First-principles data

Calculations on Mg-doped m-Hf0.75Zr0.25O2 (P21/c), 6.25 cat% Mg, with 3.12% compensating O vacancies (no applied stress, one SQS realization with cell contents Hf23Zr7Mg2O62) with DFT-LDA (remark: not checked against measurements) yield an average ion-clamped dielectric constant ε∞ of 4.90.